{"compound": "a-InGaZnO4 (low density, 5.53 g/cc)", "system": "H atom (neighbours Ga at 1.54 Å (which has 3 O); nearest O at 2.76 and 2.80 Å) at an O vacancy holding one H (charge 0; as H on metal; the missing O was bonded to 3 In and 1 Ga; nearest metals Ga at 1.9 Å, In at 2.6 Å, In at 2.6 Å, In at 3.2 Å and Ga at 3.2 Å)", "method": "LAK on r2SCAN geometries", "remark": "not checked against measurements; a learned potential made the glass; this form is never the stable one in HSE06", "¹H isotropic hyperfine coupling constant [MHz]": 24.1, "smallest-magnitude eigenvalue of the ¹H hyperfine matrix [MHz]": 22.3, "intermediate-magnitude principal value of the ¹H hyperfine tensor [MHz]": 22.7, "A_max(¹H) (hyperfine principal value of largest magnitude) [MHz]": 27.3}